[PBEsol] Hf2Ge (I4/mcm, no. 140), +1% strain along the [110] axis, no transverse cell relaxation: DOS within ~0.2 eV of EF = 0.383 states/eV per atom, total energy per atom referenced to zero strain = 1.511 meV per atom, applied uniaxial stress (σ > 0 for tension) = 2.504 GPa
[HSE06] ZnAu3 (Pm-3m, no. 221): DOS within ~0.2 eV of EF = 0.252 states/eV per atom, mean Fermi speed = 13.02 10⁵ m/s, GH = 24.23 GPa, VRH-averaged elastic modulus E = 68.67 GPa, c11 = 155.6 GPa, c12 = 128.9 GPa
[r2SCAN] Zr3Ga (Pm-3n, no. 223), lattice fixed to that of Ti3Ga: DOS within ~0.2 eV of EF = 0.970 states/eV per atom
[PBEsol+D3(BJ)] Au2P2TeSe3 (P1, no. 1): DOS within ~0.2 eV of EF = 0.193 states/eV per atom
[PBEsol] TiNbCoAl5 (P4/mmm, no. 123): DOS within ~0.2 eV of EF = 0.650 states/eV per atom, GH = 81.07 GPa, VRH-averaged elastic modulus E = 202.5 GPa, c11 = 205.6 GPa, c12 = 133.2 GPa, c13 = 75.68 GPa
[r2SCAN] PdCd (Pm-3m, no. 221): DOS within ~0.2 eV of EF = 0.381 states/eV per atom
[HSE06] MgPd2Ga (P63/mmc, no. 194): DOS within ~0.2 eV of EF = 0.305 states/eV per atom
[LDA] YZr3 (P-6m2, no. 187): DOS within ~0.2 eV of EF = 1.036 states/eV per atom, mean Fermi speed = 2.661 10⁵ m/s
[r2SCAN] CaIr2SiGe (I4mm, no. 107): DOS within ~0.2 eV of EF = 0.254 states/eV per atom
[HISS] TiCoAl (I4mm, no. 107), -1.5% strain along the [001] axis, no transverse cell relaxation: DOS within ~0.2 eV of EF = 0.521 states/eV per atom, mean Fermi speed = 3.309 10⁵ m/s
[GAM] ordered Sn0.25Si0.25Ge0.5 (R3m, no. 160), +1.5% equibiaxial strain in (0001): DOS within ~0.2 eV of EF = 0.056 states/eV per atom, total energy per atom referenced to zero strain = 4.024 meV per atom, avg. in-plane stress (+ = tension) = 1.798 GPa
[r2SCAN] HfIrCu2 (P4/mmm): DOS within ~0.2 eV of EF = 0.692 states/eV per atom, mean Fermi speed = 3.716 10⁵ m/s, ħω_p (directional average) = 4.804 eV, basal-plane Drude plasma energy ħω_p = 5.360 eV, intraband plasma frequency ωp (E ∥ c) = 3.432 eV, directionally averaged resistivity–mean free path product = 9.900 10⁻¹⁶ Ω m²
[LAK] Sr4As (Pm-3m, no. 221) (remark: doubtful: the average over energy may be far from the value at the Fermi level itself, and can even change the other way): DOS within ~0.2 eV of EF = 1.242 states/eV per atom
[BEEF-vdW] Li2AuGa (F-43m, no. 216): DOS within ~0.2 eV of EF = 0.309 states/eV per atom, mean Fermi speed = 10.04 10⁵ m/s, ħω_p (directional average) = 7.377 eV, directionally averaged resistivity–mean free path product = 9.390 10⁻¹⁶ Ω m²
[TM] Sn2S2SeTe (P3m1), on the lattice of Zr2S2SeTe: DOS within ~0.2 eV of EF = 0.209 states/eV per atom
[HISS] MgMnCo4Au2N2 (I4/mmm, no. 139): DOS within ~0.2 eV of EF = 0.281 states/eV per atom, spin polarisation in the vicinity of the Fermi level = -33.26 %, max. atomic spin moment ms = 3.630 μ_B
[PBEsol] Sc2HfAg (P4/mmm, no. 123): DOS within ~0.2 eV of EF = 1.026 states/eV per atom, mean Fermi speed = 2.808 10⁵ m/s, GH = 41.62 GPa, VRH-averaged elastic modulus E = 107.3 GPa, c11 = 148.8 GPa, c12 = 37.33 GPa
[LDA (VWN)] Ba2Pt (R-3m): DOS within ~0.2 eV of EF = 0.546 states/eV per atom, mean Fermi speed = 4.367 10⁵ m/s
[PBEsol] Zr2Pd3Si (R-3m, no. 166): DOS within ~0.2 eV of EF = 1.377 states/eV per atom, ħω_p (directional average) = 3.109 eV, basal-plane Drude plasma energy ħω_p = 3.124 eV, intraband plasma frequency ωp (E ∥ c) = 3.078 eV, directionally averaged resistivity–mean free path product = 11.34 10⁻¹⁶ Ω m², basal-plane ρλ = 11.18 10⁻¹⁶ Ω m²
[vdW-DF3-opt1] SbGa2B2P5 (R3m), at 1.5 GPa: DOS within ~0.2 eV of EF = 0.243 states/eV per atom
[LDA] InGa3BBi5 (R3m): DOS within ~0.2 eV of EF = 0.126 states/eV per atom
[HSE06] OsTlOCl4 (C2/m, no. 12), +3% equibiaxial strain in (100): DOS within ~0.2 eV of EF = 0.318 states/eV per atom
[r2SCAN] La2ZnSi (Amm2, no. 38), lattice fixed to that of La2AlSi: DOS within ~0.2 eV of EF = 0.849 states/eV per atom, mean Fermi speed = 2.319 10⁵ m/s, ħω_p (directional average) = 2.090 eV, directionally averaged resistivity–mean free path product = 32.52 10⁻¹⁶ Ω m²
[HSE06] RuPtCuAl (Pmmm, no. 47): DOS within ~0.2 eV of EF = 0.594 states/eV per atom, mean Fermi speed = 3.797 10⁵ m/s, GH = 84.66 GPa, VRH-averaged elastic modulus E = 224.8 GPa, VRH Poisson's ratio = 0.328, speed of sound (longitudinal, polycrystalline) = 5.226 km/s
[HSE06] LuRu3B (Pm-3m): DOS within ~0.2 eV of EF = 0.744 states/eV per atom, GH = 124.3 GPa, VRH-averaged elastic modulus E = 314.1 GPa, c11 = 425.2 GPa, c12 = 119.6 GPa, c44 = 108.2 GPa
[r2SCAN] tantalum monosulfide (I41md, no. 109): DOS within ~0.2 eV of EF = 0.463 states/eV per atom, mean Fermi speed = 5.396 10⁵ m/s, ħω_p (directional average) = 5.287 eV, basal-plane Drude plasma energy ħω_p = 5.835 eV, intraband plasma frequency ωp (E ∥ c) = 3.969 eV, directionally averaged resistivity–mean free path product = 10.93 10⁻¹⁶ Ω m²
[HISS] ScIrGa2 (Cmcm, no. 63), external pressure of 3 GPa: DOS within ~0.2 eV of EF = 0.429 states/eV per atom
[PBEsol+SOC] MgZr3As (Pm-3m, no. 221): DOS within ~0.2 eV of EF = 0.769 states/eV per atom
[PBEsol] MnAgGa (P63/mmc, no. 194), lattice fixed to that of MnCuGa: DOS within ~0.2 eV of EF = 0.555 states/eV per atom, spin polarisation in the vicinity of the Fermi level = -29.95 %, max. atomic spin moment ms = 2.775 μ_B
[r2SCAN+D3(BJ)-ATM+SOC] Ti4CuGaN2 (P-6m2, no. 187): DOS within ~0.2 eV of EF = 0.506 states/eV per atom
[PBEsol+SOC] Mn4Al3Si (P4/mmm, no. 123), +2.25% biaxial strain in (001), no Poisson relaxation: DOS within ~0.2 eV of EF = 0.840 states/eV per atom, max. atomic spin moment ms = 1.997 μ_B, maximum absolute m_orb over all atomic sites = 0.048 μ_B
[r2SCAN] NbRh (P4/mmm), +1.6% biaxial strain in the (100) plane, other dimensions held: DOS within ~0.2 eV of EF = 0.823 states/eV per atom, mean Fermi speed = 6.119 10⁵ m/s, total energy per atom referenced to zero strain = 13.39 meV per atom, avg. in-plane stress (+ = tension) = 8.283 GPa